Simulation summary

CaAu6Bi2 intermetallic (P3m1, No. 156) / r2SCAN+rVV10 / ρ: 14.39 g/cc / atomization energy per atom: 3.62 eV atom⁻¹ / N(E_F): 0.29 per eV per atom
BeZnGe2Sb4 (I-42m) / Boltzmann equation in the hybrid HSE06 (remark: without scattering by electrons; metallic, and in good metals electrons carry most of the heat; the lattice part leaves out scattering by electrons, so may be too high) / κ_L anisotropy (max/min) at 300 K from the HSE06 phonon BTE: 1.14 / LTC in the most thermally resistive direction at 300 K from the phonon Boltzmann equation at the HSE06 level: 24.49 W/m·K / Tr(κ_ph)/3 at 300 K at the HSE06 level: 26.7 W/m·K
GeO5Pb3 (P21, No. 4) / hybrid DFT (HSE06) / calculated minimum direct energy gap: 3.41 eV
NOTi4 (P2/m, No. 10) / DFT (r2SCAN) / formation energy from the elements: -1.7 eV atom⁻¹
Pr2PdGa7 intermetallic (P-4m2, No. 115), (100) facet / DFT (r2SCAN) / specific surface energy: 1.0 J/m2
Zr4AuIn3 intermetallic (P4/mmm, No. 123) / DFT (r2SCAN) / ρ: 8.83 g/cc / ΔE vs. competing phases: 9 meV/atom / atomization energy per atom: 4.63 eV atom⁻¹ / N(E_F): 0.57 per eV per atom
MgNiSiO4 (Pnma) / r2SCAN+U / modulus of rigidity (G): 85 GPa / modulus of elasticity in tension: 214 GPa
CaO7Si2Zr (C2, No. 5) / DFT (r2SCAN) / ρ: 3.64 g/cc / ΔE vs. competing phases: 9 meV/atom / atomization energy per atom: 6.71 eV atom⁻¹; vs observed: density = 3.624 g/cm³ (gittinsite, calculated from cell, X-ray)